| Formula | Space group | Method | Result |
|---|---|---|---|
| Mg2Rh2Zn | P4/mbm | r2SCAN meta-GGA | nearest neighbours (Rh–Zn) 2.50 Å; nearest neighbours (Mg–Rh) 2.62 Å |
| Zr2InN | Cmcm | r2SCAN meta-GGA | nearest neighbours (Zr–N) 2.24 Å; nearest neighbours (In–In) 2.87 Å |
| Nb13V3 | Amm2 | r2SCAN meta-GGA | nearest neighbours (Nb–V) 2.78 Å |
| SrAg2ZrCl8 | P-1 | r²SCAN+rVV10 | nearest neighbours (Zr–Cl) 2.45 Å; nearest neighbours (Ag–Cl) 2.51 Å; nearest neighbours (Sr–Cl) 2.83 Å |
| Nb12RhSn3 | Pmmm | r2SCAN meta-GGA | nearest neighbours (Nb–Nb) 2.45 Å; nearest neighbours (Nb–Rh) 2.88 Å; nearest neighbours (Nb–Sn) 2.91 Å |
| Tl3Fe2PaO6 | P-3m1 | r²SCAN+U | nearest neighbours (Fe–O) 1.86 Å; nearest neighbours (Pa–O) 2.18 Å; nearest neighbours (Tl–O) 2.85 Å; nearest neighbours (Tl–Fe) 3.05 Å |
| C7H6N2O8 | C2 | r²SCAN+rVV10 | nearest neighbours (H–O) 0.97 Å; nearest neighbours (C–H) 1.08 Å; nearest neighbours (O–N) 1.22 Å; nearest neighbours (C–O) 1.24 Å; nearest neighbours (C–C) 1.38 Å |
| BaRhPdGe2 | I-4m2 | r2SCAN meta-GGA | nearest neighbours (Pd–Ge) 2.46 Å; nearest neighbours (Rh–Ge) 2.46 Å; nearest neighbours (Ba–Ge) 3.48 Å |
| LiBiCdF6 | P-31c | r2SCAN meta-GGA | nearest neighbours (Li–F) 2.04 Å; nearest neighbours (Cd–F) 2.22 Å; nearest neighbours (Bi–F) 2.28 Å |
| NaBe2GaF8 | C2/m | r2SCAN meta-GGA | nearest neighbours (Be–F) 1.46 Å; nearest neighbours (Ga–F) 1.86 Å; nearest neighbours (Na–F) 2.25 Å |
| YMn2Si2 | I4/mmm | r2SCAN meta-GGA | nearest neighbours (Mn–Si) 2.38 Å; nearest neighbours (Y–Si) 3.01 Å |
| CaAuSn | Pnma | r2SCAN meta-GGA | nearest neighbours (Au–Sn) 2.74 Å; nearest neighbours (Ca–Au) 3.16 Å; nearest neighbours (Ca–Sn) 3.25 Å |
| LaLu3S6 | P2_1/m | r2SCAN meta-GGA | nearest neighbours (Lu–S) 2.60 Å; nearest neighbours (La–S) 2.93 Å |
| C19H16ClNO3 | P21 | r²SCAN+rVV10 | nearest neighbours (C–H) 1.08 Å; nearest neighbours (C–O) 1.22 Å; nearest neighbours (O–N) 1.23 Å; nearest neighbours (C–C) 1.35 Å; nearest neighbours (C–Cl) 1.74 Å |
| YCo2In | Pmma | r2SCAN meta-GGA | nearest neighbours (Co–Co) 2.43 Å; nearest neighbours (Y–Co) 2.73 Å; nearest neighbours (Co–In) 2.80 Å |
| TaPd5Cu2 | I4/mmm | r2SCAN meta-GGA | nearest neighbours (Pd–Cu) 2.61 Å; nearest neighbours (Pd–Pd) 2.74 Å; nearest neighbours (Ta–Pd) 2.74 Å |
| Ni2FeGe | P2_1/m | r2SCAN meta-GGA | nearest neighbours (Ni–Ge) 2.47 Å; nearest neighbours (Fe–Fe) 2.48 Å |
| HgTeF6 | P-31c | r2SCAN meta-GGA | nearest neighbours (Te–F) 2.07 Å; nearest neighbours (Hg–F) 2.31 Å |
| CoPd3Te8 | C2/m | r²SCAN+rVV10 | nearest neighbours (Co–Te) 2.56 Å; nearest neighbours (Pd–Te) 2.68 Å |
| Ir3Zn7 | C2/m | r2SCAN meta-GGA | nearest neighbours (Ir–Zn) 2.55 Å; nearest neighbours (Zn–Zn) 2.60 Å |
| Ni15Cu4Zn | P4/mmm | r2SCAN meta-GGA | nearest neighbours (Ni–Cu) 2.47 Å; nearest neighbours (Ni–Ni) 2.47 Å; nearest neighbours (Ni–Zn) 2.48 Å |
| SrNi2TeO6 | R3 | r²SCAN+U | nearest neighbours (Te–O) 1.92 Å; nearest neighbours (Ni–O) 2.04 Å; nearest neighbours (Sr–O) 2.39 Å |
| Y2ZrNi2 | Immm | r2SCAN meta-GGA | nearest neighbours (Ni–Ni) 2.48 Å; nearest neighbours (Zr–Ni) 2.56 Å; nearest neighbours (Y–Ni) 2.91 Å |
| RbB3O5 | P2_12_12_1 | r2SCAN meta-GGA | nearest neighbours (B–O) 1.35 Å; nearest neighbours (Rb–O) 2.83 Å |
| Mg3In6Sn2 | P1 | r2SCAN meta-GGA | nearest neighbours (Mg–In) 3.02 Å; nearest neighbours (Mg–Sn) 3.04 Å; nearest neighbours (In–In) 3.05 Å; nearest neighbours (In–Sn) 3.06 Å |
| SrSi23 | Pm-3n | r2SCAN meta-GGA | nearest neighbours (Si–Si) 2.32 Å; nearest neighbours (Sr–Si) 3.26 Å |
| Rb2AsH | Cmcm | r²SCAN+rVV10 | nearest neighbours (As–H) 1.54 Å; nearest neighbours (Rb–H) 3.01 Å |
| Ba7AuSb2O2 | I4/mmm | r²SCAN+rVV10 | nearest neighbours (Ba–O) 2.65 Å; nearest neighbours (Ba–Sb) 3.51 Å; nearest neighbours (Ba–Au) 3.75 Å |
| Y2Sc4Ge3O2 | I4/mmm | r2SCAN meta-GGA | nearest neighbours (Sc–O) 2.15 Å; nearest neighbours (Y–O) 2.40 Å; nearest neighbours (Sc–Ge) 2.79 Å |
| Rb3ZnMn2F9 | P-3m1 | r²SCAN+U | nearest neighbours (Zn–F) 2.05 Å; nearest neighbours (Mn–F) 2.12 Å; nearest neighbours (Rb–F) 2.96 Å |
| Hf4Ni2SbP | Pm | r2SCAN meta-GGA | nearest neighbours (Ni–P) 2.33 Å; nearest neighbours (Ni–Sb) 2.50 Å; nearest neighbours (Hf–Ni) 2.56 Å; nearest neighbours (Hf–P) 2.69 Å |
| Li2FeF5 | Cmcm | r²SCAN+U | nearest neighbours (Li–F) 1.88 Å; nearest neighbours (Fe–F) 1.89 Å |